Computed values

G0W0@ωB97X-D3(BJ)//ωB97X-D3(BJ) gives gaseous HfCl3(StBu) (name: (tert-butanethiolato)trichlorohafnium) (remark: not checked against measurements) a binding energy of the occupied level numbered 19 from the HOMO, degenerate sets counted once of 26.4 eV.

G0W0@ωB97X-D3(BJ)//ωB97X-D3(BJ) gives gaseous WO2(OEt)2 (name: diethoxodioxotungsten) (remark: not checked against measurements) a binding energy of the occupied level numbered 19 from the HOMO, degenerate sets counted once of 31.2 eV.

G0W0@ωB97X-D3(BJ)//ωB97X-D3(BJ) gives gaseous Pd(acac)2 (name: bis(acetylacetonato)palladium) (remark: not checked against measurements) a binding energy of the occupied level numbered 19 from the HOMO, degenerate sets counted once of 14.6 eV, a binding energy of the occupied level numbered 20 from the HOMO, degenerate sets counted once of 15.0 eV, a binding energy of the occupied level numbered 21 from the HOMO, degenerate sets counted once of 15.2 eV, a binding energy of the occupied level numbered 22 from the HOMO, degenerate sets counted once of 16.1 eV, a binding energy of the occupied level numbered 23 from the HOMO, degenerate sets counted once of 16.4 eV and a binding energy of the occupied level numbered 24 from the HOMO, degenerate sets counted once of 16.7 eV.

G0W0@ωB97X-D3(BJ)//ωB97X-D3(BJ) predicts that gaseous CoCl2(OH2) (name: aquadichlorocobalt) (remark: not checked against measurements) has a binding energy of the occupied level numbered 19 from the HOMO, degenerate sets counted once of 21.2 eV, a binding energy of the occupied level numbered 20 from the HOMO, degenerate sets counted once of 24.0 eV and a binding energy of the occupied level numbered 21 from the HOMO, degenerate sets counted once of 34.7 eV.

G0W0@ωB97X-D3(BJ)//ωB97X-D3(BJ) predicts that gaseous SnMe2(CF3) (name: dimethyl(trifluoromethyl)tin) (remark: not checked against measurements) has a binding energy of the occupied level numbered 19 from the HOMO, degenerate sets counted once of 22.9 eV, a binding energy of the occupied level numbered 20 from the HOMO, degenerate sets counted once of 37.3 eV and a binding energy of the occupied level numbered 21 from the HOMO, degenerate sets counted once of 39.8 eV.

G0W0@ωB97X-D3(BJ)//ωB97X-D3(BJ) predicts that gaseous SiH3(iPr-amd) (name: (N,N'-diisopropylacetamidinato)silane) has a binding energy of the occupied level numbered 19 from the HOMO, degenerate sets counted once of 18.3 eV and a binding energy of the occupied level numbered 20 from the HOMO, degenerate sets counted once of 19.2 eV.

G0W0@ωB97X-D3(BJ)//ωB97X-D3(BJ) gives gaseous IrCp(C2Me2)(CO) (name: (2-butyne)(carbonyl)(cyclopentadienyl)iridium) (remark: not checked against measurements) a binding energy of the occupied level numbered 19 from the HOMO, degenerate sets counted once of 18.2 eV, a binding energy of the occupied level numbered 20 from the HOMO, degenerate sets counted once of 18.2 eV, a binding energy of the occupied level numbered 21 from the HOMO, degenerate sets counted once of 18.3 eV, a binding energy of the occupied level numbered 22 from the HOMO, degenerate sets counted once of 21.7 eV, a binding energy of the occupied level numbered 23 from the HOMO, degenerate sets counted once of 22.9 eV and a binding energy of the occupied level numbered 24 from the HOMO, degenerate sets counted once of 23.4 eV.